Computed values

* the 180° domain wall on (31-40) in wurtzite CuBr, an IDB* with a kink every 3½ cells, whose step moves those kinks, at -3% biaxial strain across the polar axis: HSE06 on r2SCAN+rVV10 geometries (remark: not checked against measurements; the cell's two walls may interact) σDW 215.7 mJ/m²
* (21-30)-oriented 180° domain wall in MgSe with the wurtzite structure, an IDB* with a kink every 2½ cells, whose step moves those kinks, at +3% biaxial strain across the polar axis: r2SCAN+rVV10 (remark: not checked against measurements) σDW 69.6 mJ/m², domain-wall motion barrier per unit wall area 44.0 mJ/m², lattice depinning field of the domain wall moving as a whole, 0 K 14 MV/cm, ΔP across the domain wall 89.6 μC cm⁻²
* 180° domain wall on (110) in polar orthorhombic (Pca21) HfO2, with the tetragonal pattern reversed and the polar layers in register: LDA on r2SCAN+rVV10 geometries (remark: not checked against measurements) σDW 165.3 mJ/m²
* 180° domain wall on (010) in polar orthorhombic (Pca21) ZrO2, with the tetragonal pattern reversed and the polar layers shifted by half a cell, strained across the polar axis by 0% along a and -3% along b: DFT (r2SCAN) (remark: not checked against measurements) σDW 285.9 mJ/m², barrier for rigid one-step wall motion, O staying in its cation tetrahedron 423.0 mJ/m², polarization jump across the domain wall, O kept within its cation tetrahedron 116.6 μC cm⁻²
* the 180° domain wall on (010) in polar orthorhombic (Pca21) Hf0.5Zr0.5O2, with the tetragonal pattern kept and the polar layers shifted by half a cell, cations ordered in planes that alternate along c, at -3% biaxial strain across the polar axis: LDA on r2SCAN+rVV10 geometries (remark: not checked against measurements) σDW 367.6 mJ/m², barrier for rigid one-step wall motion, O staying in its cation tetrahedron 23.7 mJ/m²
* the 180° domain wall on (11-20) in wurtzite Al0.667Sc0.167Y0.167N, the armchair inversion boundary, one random arrangement of 240 sites: PBEsol on r2SCAN+rVV10 geometries (remark: not checked against measurements) σDW 180 mJ/m², mean DW migration barrier, planar wall, per step 124 mJ/m²
* the 180° domain wall on (21-30) in wurtzite Al0.750Ga0.250N, an IDB* with a kink every 2½ cells, whose step moves those kinks, one random arrangement of 216 sites: r2SCAN+rVV10 (remark: not checked against measurements) σDW 320 mJ/m²
* (10-10)-oriented 180° domain wall in Al0.917Y0.083N with the wurtzite structure, the zigzag inversion boundary IDB*, one random arrangement of 216 sites: HSE06 on r2SCAN+rVV10 geometries (remark: not checked against measurements) σDW 175 mJ/m², mean DW migration barrier, planar wall, per step 524 mJ/m²
* (11-20)-oriented 180° domain wall in Al0.917Sc0.042B0.042N with the wurtzite structure, the armchair inversion boundary, one random arrangement of 240 sites: LDA on r2SCAN+rVV10 geometries (remark: not checked against measurements) σDW 291 mJ/m², mean DW migration barrier, planar wall, per step 266 mJ/m²
* (10-10)-oriented 180° domain wall in GaN with the wurtzite structure, the zigzag inversion boundary IDB*, at +3% biaxial strain across the polar axis: r2SCAN+rVV10 (remark: not checked against measurements) σDW 285.6 mJ/m², domain-wall motion barrier per unit wall area 444.2 mJ/m², lattice depinning field of the domain wall moving as a whole, 0 K 24 MV/cm, ΔP across the domain wall 246.8 μC cm⁻²
* the 180° domain wall on (11-20) in wurtzite BeO, the armchair inversion boundary, at +2% biaxial strain across the polar axis: DFT (r2SCAN) (remark: not checked against measurements) σDW 224.9 mJ/m², domain-wall motion barrier per unit wall area 268.7 mJ/m², ΔP across the domain wall 237.2 μC cm⁻²
* (10-10)-oriented 180° domain wall in Al0.833Sc0.083B0.083N with the wurtzite structure, the zigzag inversion boundary IDB*, one random arrangement of 216 sites: LDA on r2SCAN+rVV10 geometries (remark: not checked against measurements; the walls aren't all flat) σDW 263 mJ/m², mean DW migration barrier, planar wall, per step 478 mJ/m²
* (21-30)-oriented 180° domain wall in AlN with the wurtzite structure, an IDB* with a kink every 2½ cells, whose step moves those kinks, at -3% biaxial strain across the polar axis: r2SCAN+rVV10 (remark: not checked against measurements) σDW 335.9 mJ/m², domain-wall motion barrier per unit wall area 274.8 mJ/m², lattice depinning field of the domain wall moving as a whole, 0 K 34 MV/cm, ΔP across the domain wall 299.5 μC cm⁻²
* (10-10)-oriented 180° domain wall in SiC with the wurtzite structure, the zigzag inversion boundary IDB*, at -4% biaxial strain across the polar axis: LDA on r2SCAN+rVV10 geometries (remark: not checked against measurements) σDW 595.9 mJ/m²
* the 180° domain wall on (10-10) in wurtzite Ga0.685Sc0.315N, the zigzag inversion boundary IDB*, one random arrangement of 216 sites: r2SCAN on r2SCAN+rVV10 geometries (remark: not checked against measurements) σDW 206 mJ/m², mean DW migration barrier, planar wall, per step 344 mJ/m²
* (31-40)-oriented 180° domain wall in ZnO with the wurtzite structure, an IDB* with a kink every 3½ cells, whose step moves those kinks: DFT (r2SCAN) (remark: not checked against measurements) σDW 185.1 mJ/m², domain-wall motion barrier per unit wall area 64.1 mJ/m², ΔP across the domain wall 169.3 μC cm⁻²
* (11-20)-oriented 180° domain wall in Al0.750Gd0.250N with the wurtzite structure, the armchair inversion boundary, one random arrangement of 240 sites: r2SCAN on r2SCAN+rVV10 geometries (remark: not checked against measurements) σDW 233 mJ/m², mean DW migration barrier, planar wall, per step 182 mJ/m²
* (10-10)-oriented 180° domain wall in Ga0.833In0.167N with the wurtzite structure, the zigzag inversion boundary IDB*, one random arrangement of 216 sites: r2SCAN on r2SCAN+rVV10 geometries (remark: not checked against measurements) σDW 293 mJ/m², mean DW migration barrier, planar wall, per step 549 mJ/m²
* the 180° domain wall on (010) in polar orthorhombic (Pca21) Hf0.929Ti0.071O2, with the tetragonal pattern reversed and the polar layers in register, which is locally Pbca, one random arrangement of 168 sites: LDA on r2SCAN+rVV10 geometries (remark: not checked against measurements) σDW -35 mJ/m², mean barrier for the wall to move one step, held flat (with oxygen crossing the cation plane) 247 mJ/m²
* (11-20)-oriented 180° domain wall in Al0.583Mg0.208Zr0.208N with the wurtzite structure, the armchair inversion boundary, one random arrangement of 240 sites: PBEsol on r2SCAN+rVV10 geometries (remark: not checked against measurements) σDW 204 mJ/m², mean DW migration barrier, planar wall, per step 141 mJ/m²
* the 180° domain wall on (11-20) in wurtzite Al0.833Gd0.167N, the armchair inversion boundary, one random arrangement of 240 sites: PBEsol on r2SCAN+rVV10 geometries (remark: not checked against measurements) σDW 238 mJ/m²
* (11-20)-oriented 180° domain wall in AlP with the wurtzite structure, the armchair inversion boundary, at +3% biaxial strain across the polar axis: r2SCAN+rVV10 (remark: not checked against measurements) σDW 199.3 mJ/m², domain-wall motion barrier per unit wall area 217.2 mJ/m², ΔP across the domain wall 173.4 μC cm⁻²
* (10-10)-oriented 180° domain wall in Al0.667Yb0.333N with the wurtzite structure, the zigzag inversion boundary IDB*, one random arrangement of 216 sites: r2SCAN on r2SCAN+rVV10 geometries (remark: not checked against measurements) σDW 147 mJ/m², mean DW migration barrier, planar wall, per step 372 mJ/m²
* (10-10)-oriented 180° domain wall in Al0.333Ga0.667N with the wurtzite structure, the zigzag inversion boundary IDB*, one random arrangement of 216 sites: HSE06 on r2SCAN+rVV10 geometries (remark: not checked against measurements) σDW 307 mJ/m², mean DW migration barrier, planar wall, per step 561 mJ/m²